DFT results

Crystal & Symmetry & Functional & γ$_{surf}$ [J m-2] \\
\hline
Be$_2$P$_4$SiSn(001) surface & #82 & r²SCAN & 1.2 \\